Relaxed structures from a DFT study of the gas-phase abstraction Nb(CH3)3Cl2 + OH → Nb(CH2)(CH3)2Cl2 + H2O

They can include metastable forms and fragments. Learned potentials proposed many of the starting structures.

The products' complex (3 C, 2 Cl, 10 H, 1 Nb and 1 O atoms, doublet), relaxed in ωB97X-D3(BJ):
17
pbc="F F F"
Nb 0.503 -0.078 0.657
C -0.655 1.599 0.269
H 0.16 -1.027 -2
H -0.642 2.462 0.954
H -1.324 1.739 -0.591
C 1.647 0.742 -1.015
H 2.309 -0.051 -1.404
H 1.105 1.221 -1.842
H 2.284 1.505 -0.532
C -1.455 -0.897 1.17
H -2.33 -0.592 0.58
H -1.374 -1.998 1.187
H -1.604 -0.556 2.211
Cl 1.438 -2.255 0.348
Cl 1.483 0.631 2.588
O -0.556 -0.801 -1.389
H -0.99 -1.642 -1.189

The reactants' complex (3 C, 2 Cl, 10 H, 1 Nb and 1 O atoms, doublet), relaxed in ωB97X-D3(BJ):
17
pbc="F F F"
Nb 0.104 -0.029 0.029
C 1.809 1.077 0.702
H 2.714 0.56 0.347
H 1.842 1.141 1.802
H 1.779 2.098 0.29
C -1.306 -1.032 1.329
H -0.794 -1.256 2.279
H -2.201 -0.432 1.554
H -1.601 -1.988 0.866
C 0.336 -0.367 -2.063
H 1.379 -0.656 -2.262
H -0.338 -1.149 -2.448
H 0.104 0.585 -2.57
Cl 1.315 -1.977 0.371
Cl -0.979 2.077 0.935
O -1.669 0.792 -0.805
H -2.494 0.555 -0.354
